crystal & case & functional & remark & shortest Co-Co bond distance [angstrom] & maximum Co–Co bond length [angstrom] & r(Co_surf–I_ads) [angstrom] \\
\hline
clean Co(0001) surface & surface Co atom (bonded to 9 Co, and to I of the adsorbate; level with the adsorbate-free surface's top heavy atom; one of 6 alike) beside reacted SiH2I2 (split into SiH (on Co), H (on Co) and 2 × I (on Co)), coverage 1.19 × 10¹⁴ cm⁻² & r2SCAN+rVV10 & other products may be lower & 2.40 & 2.49 & 2.63 \\